DFT results

Calculations on a missing Si atom (v_Si) in 3C-SiC (3C polytype, charge -1, spin 3/2, about Td symmetry, nucleus: C with 4 Si at 1.88 to 1.91 Å, 2.96 Å from the atom with the most spin, mean of 12 alike) with r²SCAN on HSE06 geometries (remark: in a test radical the isotropic part was over 25% off the all-electron value) yield an isotropic ¹³C hyperfine coupling constant of 5.56 MHz and a ¹³C anisotropic hyperfine parameter b (A∥ = a + 2b) of 1.28 MHz.